hexagonal MnPtSi [No. 187]; r²SCAN; Bader partial charge averaged over Mn sites 0.95 e; Bader partial charge averaged over Pt sites -1.62 e; Bader partial charge averaged over Si sites 0.67 e